First-principles data

Within DFT-r2SCAN, an O atom (bonded to 1 In and 3 Zn; 3.44 Å from the defect) at an O vacancy holding two H (charge 0; as two H on metals; the missing O was bonded to 1 In and 3 Zn; nearest metals Zn at 2.1 Å, Zn at 2.1 Å, Zn at 2.3 Å, In at 2.3 Å and Zn at 3.2 Å) in amorphous In-Zn oxide (In:Zn = 1:3) (remark: not checked against measurements; a learned potential made the glass; with the core hole its sign may differ) is found to have an initial-state O 1s binding-energy shift (relative to its element's mean in the defect-free film) of 0.30 eV and an initial-state O 1s binding-energy shift (relative to the same atom without the defect) of 0.13 eV.

Within one-shot HSE06 on r2SCAN+rVV10 orbitals and geometries, a freestanding (001)-oriented film of θ-phase Al₂O₃ (C2/m, 6 cation layers thick) (indexed with a = 11.8 Å, b = 2.9 Å, c = 5.6 Å, (2×1) slab, each surface with 2 adsorbed H₂O per 34 Å²) (remark: not checked against measurements; sensitive to the arrangement of H; the k-mesh can miss a band edge) is found to have an ionisation energy (mean of both faces) of 7.85 eV, an electron affinity (mean of both faces) of 1.19 eV and a calculated band gap (counting any surface states) of 6.7 eV.

gaseous PbCl4 (name: lead tetrachloride) was studied in binary-encounter-Bethe (BEB) theory on Hartree-Fock orbitals with an ωB97M-V threshold (remark: not checked against measurements; too low, as an outer core shell is left out), where its peak total electron-impact ionization cross section equals 15.2 Å² and its electron energy at the peak of the ionization cross section equals 69 eV.

Within LC-ωPBE-D3(BJ)/SMD//B3LYP-D4, Ga–As bond cleavage in Ga(OH)₂(H₂O)-AsH₂ (a cluster model of GaAs) by OH⁻ in aqueous solution (hydrolytic pathway, 1 M etchant, 6 added explicit waters) (remark: this method missed its lab check; no saddle was found, so a constrained structure stands in for it; includes the metal's uptake of water; the metal may hold too few waters) is found to have a Gibbs energy of the first transition state relative to the separated reactants (Ga-As breaks, 25 °C) of 21.4 kJ/mol.

The complex formed by a vacant oxygen site and a vacant oxygen site in quartz-type germanium dioxide (charge -1, spin 1/2, about C2 symmetry, nucleus: O with 2 Ge at 1.71 to 1.83 Å, 1.83 Å from the atom with the most spin, mean of 2 alike) was studied in r2SCAN on HSE06 geometries (remark: in a test radical the isotropic part was over 25% off the all-electron value), where its isotropic ¹⁷O hyperfine coupling a equals 2.26 MHz and its axial ¹⁷O hyperfine coupling b (A∥ = a + 2b) equals -3.75 MHz.

A C atom (in C10H10ClHf; bonded to H, 2 C and Hf; one of 10 alike) of the adsorbed product of the step O-H* + HfCp2Cl2 → O-Hf(C5H5)2Cl* + HCl on α-cristobalite SiO2(101) with 4.9 single silanols per nm² (coverage 0.61 per nm²) was studied in r2SCAN ΔSCF on r2SCAN+rVV10 geometries (remark: not checked against measurements; the product may have lower forms), where its core-level C 1s binding-energy shift (relative to C bonded to H, 2 C and Hf in gaseous HfCp2Cl2) equals -0.01 eV, its initial-state part of the C 1s shift (relative to C bonded to H, 2 C and Hf in gaseous HfCp2Cl2) equals 0.56 eV and its final-state (screening) part of the C 1s shift (relative to C bonded to H, 2 C and Hf in gaseous HfCp2Cl2) equals -0.57 eV.

The reaction Ta-O + NH3 → Ta-NH2 + H-O of one molecule with one Ta-O bond in Ta₂O₅ in non-crystalline form (single reaction site picked for a low TS: breaking bond 2.04 Å, first shell of attacked Ta 6 O, first shell of leaving O 2 Ta, angle at leaving atom 159°) was studied in r2SCAN+rVV10 (remark: a learned potential made the glass; the attacked bond doesn't fully break; a higher saddle may lie on the way), where its calculated gap of the cell at Γ (at the transition state) equals 3.78 eV.

Within DFT-HSE06, interstitial H in wurtzite AlN in P63mc (charge 0, spin 1/2, about C3v symmetry, nucleus: Al with 4 N at 1.89 Å, 3.8 Å from the atom with the most spin, mean of 3 alike) (remark: this charge is never the stable one; the isotropic part lacks core polarization) is found to have a principal ²⁷Al hyperfine value (smallest in size) of 2.28 MHz, a principal ²⁷Al hyperfine value (middle in size) of 2.56 MHz and a principal ²⁷Al hyperfine value (largest in size) of 4.18 MHz.

Within LDA on r2SCAN+rVV10 geometries, substitutional Sc on the Al site with a paired N vacancy at the 180° domain boundary on the (213̄0) plane in wurtzite AlN (IDB*-type boundary kinked every 2½ cells, advancing by displacement of its kinks, defect in the +1 charge state occupying (0.333, 0.667, 0) and (0.333, 0.667, 0.5) of the non-polar parent structure's cell, 82 Å² of wall per defect) (remark: not checked against measurements; uncorrected for its images' field, which can attract the wall) is found to have a barrier for the wall to step through the defect (easier direction) of 0.548 eV, a barrier for the wall to step through the defect (harder direction) of 0.549 eV, a highest overall climb for the wall to pass the defect (easier direction) of 1.232 eV and a highest overall climb for the wall to pass the defect (harder direction) of 1.515 eV.

The band of the antisymmetric Si-H stretch of SiH3 bonded to Ge (one mode per cell) at the reacting site after the step SiH4(g) → SiH3* + H* (at two bonded surface atoms (bare Ge and bare Ge)) on otherwise H-covered Si(110) (1.3 nm² cell) was studied in DFT-PBEsol (remark: the product may have lower forms), where its mean length of the stretching bonds equals 1.497 Å.

Within a collision-limit estimate on CCSD(T)//PBE0-D3(BJ), the gas-phase reaction TiCl3(OH) → TiCl2(OH) + Cl (remark: not checked against measurements) is found to have a log10 of an upper bound on the high-pressure rate constant in s⁻¹ (200 °C) of -24.7, a log10 of an upper bound on the high-pressure rate constant in s⁻¹ (300 °C) of -17.5 and a log10 of an upper bound on the high-pressure rate constant in s⁻¹ (400 °C) of -12.4.

Within DFT-r2SCAN, Be_Mo at the unstable stacking fault along the 1/2[11̄1] slip path on (110) in Mo (molybdenum) in Im3̄m (remark: not checked against measurements) is found to have a segregation energy (on the site nearest the fault plane, negative if bound) of -0.583 eV and a change in the fault energy per 1% of sites (estimated for a dilute random solution) of -25.3 mJ/m².

the gas-phase dissociative ionization e⁻ + TiCp2 → TiCp⁺ + Cp + 2 e⁻ was studied in PBE0-D3(BJ)//ωB97X-D3(BJ) (remark: not checked against measurements), where its thermochemical threshold energy at 0 K equals 10.23 eV.

Within transition-state theory on rev-vdW-DF2//r2SCAN+rVV10, the reaction HfI4 → HfI3* + I* at a full inhibitor layer of butylphosphonic acid (bound by BuPO3H2 → PC4H10O3* + ½ H2; 5.7 per nm²), less one molecule per cell, on clean ruthenium (0001) surface (supercell area 1.57 nm², p_gas = 10 Pa) (remark: not checked against measurements; from a constrained structure, not a true saddle; includes a rearrangement of the surface; the inhibitors move aside, over an unknown barrier; the reference layer relaxed to a lower form; the top may be a constrained point on the way into the layer; with estimated vibrations) is found to have a log10 of the net rate per site in s⁻¹, ignoring competing reactions (150 °C) of -25.6, a log10 of the net rate per site in s⁻¹, ignoring competing reactions (250 °C) of -21.1 and a log10 of the net rate per site in s⁻¹, ignoring competing reactions (350 °C) of -18.0.

Within r2SCAN+rVV10, CHF₃ on clean Co(0001) (1.19 intact molecules per nm²) is found to have a shortest nonbonded distance from adsorbate F to surface Co of 3.05 Å, a largest change in C-F bond length on adsorption of 0.006 Å and a largest change in C-H bond length on adsorption of 0.002 Å.

Within DFT-r2SCAN, LaPdSn₂ in Cmcm (r²SCAN geometry, a < c < b setting) is found to have a mean Fermi velocity of 6.70 ×10⁵ m/s.

the process GeClBr(g) + e⁻ → GeCl(g) + Br⁺(g) + 2e⁻ was studied in r2SCAN-D4//ωB97X-D3(BJ) (remark: not checked against measurements), where its thermochemical threshold energy at 0 K equals 15.37 eV.

Ti-doped polar orthorhombic Hf₀.₅Zr₀.₅O₂ (Pca2₁) with Ti on 6.25% of cation sites ((001) film, +1% epitaxial strain, one Hf₁₅Zr₁₅Ti₂O₆₄ SQS supercell) was studied in DFT (LDA) (remark: not checked against measurements), where its lattice constant a equals 5.237 Å, its lattice constant b equals 5.026 Å and its lattice constant c equals 4.967 Å.

Within RPBE//r2SCAN+rVV10, the reaction Cu(CH3)* + Cl* + CH4(g) → Cu(CH3)2* + HCl(g) at a top Cu atom (originally bonded to 4 Cl) on CuCl₂(001) (1.67 nm^2 surface supercell) (remark: not checked against measurements; a lower magnetic state may exist; a state may be metastable; an electron also moves, which the equation doesn't show; its electronic state is in doubt) is found to have a reaction energy of the ligand's uptake of 1.23 eV.

the reaction CHOH* → CH* + OH* on Si-terminated TaSi2(10-12) was studied in optB88-vdW//rev-vdW-DF2 (remark: not checked against measurements; the surface itself rearranges), where its reaction energy (each species adsorbed separately) equals -1.79 eV.

An O atom (bonded to 2 In and 1 Ga; 2.87 Å from the defect) at an O vacancy holding one H (charge -1; as H on metal; the missing O was bonded to 1 In and 2 Ga; nearest metals Ga at 1.6 Å, In at 2.1 Å, Ga at 2.5 Å, Zn at 3.4 Å and In at 3.5 Å) in low-density non-crystalline InGaZnO₄ (mass density 5.53 g/cm³) was studied in DFT-r2SCAN (remark: such values missed their lab check; a learned potential made the glass; metals trap two of the electrons, and in HSE06 such forms are almost never as stable as charge +1; includes a lasting rearrangement of the glass), where its quadrupole coupling C_Q of ¹⁷O equals 4.92 MHz and its field-gradient asymmetry η equals 0.34.

Within PBEsol + Boltzmann transport with electron-phonon scattering, Li₂RhIn in F4̄3m (remark: the same calculation in r2SCAN missed its lab check) is found to have a phonon-limited resistivity at 295 K of 7.81 μΩ cm and an electron mean free path at 295 K, as ρλ over the phonon-limited resistivity of 13.5 nm.

Within optB88-vdW//rev-vdW-DF2, atomic H adsorbed on Al-terminated θ-CuAl2(001) precovered with 2.7 (Cp) per nm² (cell cross-section 1.83 nm^2) (remark: the same calculation in rev-vdW-DF2 missed its lab check on clean surfaces) is found to have a formation energy (against H2(g)) of -0.04 eV.

Within transition-state theory on r2SCAN+rVV10, the reaction O-H* + BuCHCH2 → O-(BuCHCH2·H)* (BuCHCH2 = 1-hexene) on a-HfO₂ (6.7 OH/nm²) (supercell area 1.19 nm², p_gas = 10 Pa) (remark: this method missed its lab check on sticking probabilities; includes a surface proton's move; one patch of a glass that a learned potential made; the product can fall back, so it assumes a further step that takes 1 s) is found to have a log10 of the net rate per site in s⁻¹, ignoring competing reactions (150 °C) of -11.8, a log10 of the net rate per site in s⁻¹, ignoring competing reactions (250 °C) of -10.1, a log10 of the net rate per site in s⁻¹, ignoring competing reactions (350 °C) of -10.3 and a log10 of the net rate per site in s⁻¹, ignoring competing reactions (450 °C) of -11.0.

Zr on Mo's site in free-standing monolayer 2H-MoSe2 was studied in DFT-HSE06, where its most stable charge with Fermi level in mid gap equals -1 e, its highest stable charge equals 0.00 e and its lowest stable charge equals -2 e.

the gas-phase ion-pair formation e⁻ + PH2(NHtBu) → PH(NHtBu)⁺ + H⁻ + e⁻ was studied in PBE0-D3(BJ)//ωB97X-D3(BJ) (remark: not checked against measurements), where its thermochemical threshold energy at 0 K equals 9.18 eV.

Within DFT (LDA), tetragonal (P42/nmc) Hf0.25Zr0.75O2 with uncompensated vacancies on 6.25% of the O sites (stress-free, one quasi-random Zr24Hf8O60 cell) (remark: not checked against measurements) is found to have a shortest edge of the pseudocubic cell of 5.012 Å, a middle edge of the pseudocubic cell of 5.022 Å and a longest edge of the pseudocubic cell of 5.088 Å.

Arsenic on the zirconium site in monoclinic zirconia (charge -2, spin 1/2, about C1 symmetry, nucleus: O with 3 Zr at 2.05 to 2.16 Å, 2.91 Å from the atom with the most spin) was studied in PBEsol on HSE06 geometries (remark: this charge is never the stable one), where its isotropic ¹⁷O hyperfine coupling a equals -9.94 MHz, its axial ¹⁷O hyperfine coupling b (A∥ = a + 2b) equals -0.94 MHz, its quadrupole coupling eQVzz/h of ¹⁷O equals -0.94 MHz and its net spin on the atom (in its Voronoi cell) equals 0.013 electrons.

Within scalar-relativistic r2SCAN, an isolated system of one neutral potassium atom and one neutral zirconium atom (lowest electronic state found, relative to the separated-atom limit) (remark: not checked against measurements; r2SCAN's free Zr atom has a configuration that isn't the lowest in CCSD(T)) is found to have an interaction energy (2.8 Å apart) of -0.262 eV.

Within LAK ΔSCF on r2SCAN geometries, an O atom (bonded to 2 Si at 1.66 to 1.67 Å and 1 Ru at 2.44 Å; 2.5 Å into the amorphous SiO2 from the electrode's outer plane) in a stack of Ru(0001)/a-SiO₂/Ru(0001) stack with 1.1 extra O atoms per nm² (remark: atoms' shifts narrowly missed their lab check; one small model of the interface; the shift's zero is unsure by a few tenths of an eV) is found to have a core-level O 1s binding-energy shift (relative to the mean line 3 to 5.5 Å from the metal in the amorphous SiO2) of -0.09 eV.

Cr on Sc's site in ScAl7N8 in Cm (an ordered alloy) was studied in r2SCAN with HSE06 band edges (remark: less sure for a partly filled d or f shell; an unsure finite-size correction; the carriers may be the host's own; a charge may not be stable; the host's gap may be too narrow; this method missed its lab check), where its transition level above valence band (+3/+2) equals 0.44 eV and its transition level below conduction band (+3/+2) equals 4.91 eV.

gaseous WBr4⁺ (doublet, cation of: tungsten tetrabromide) was studied in ωB97X-D3(BJ), where its zero-point energy equals 0.103 eV, its lowest harmonic wavenumber equals 41 cm-1 and its highest harmonic wavenumber equals 346 cm-1.